1. anatase TiO$_{2}$(001) hydroxylated to 4.7 terminal OH groups/nm², surface Ti atom (bonded to 5 O, and to O of the adsorbate; 1.6 Å below the adsorbate-free surface's top heavy atom; one of 2 alike) beside intact adsorbed Si(nPr)(OMe)3, coverage 0.78 per nm²: r2SCAN on r2SCAN+rVV10 geometries (remark: the real surface's full reconstruction is left out; less sure, as electrons probably drifted into a level that the hole pulls down) Bader charge on Ti in the core-hole state, including the charge of the hole 2.12 e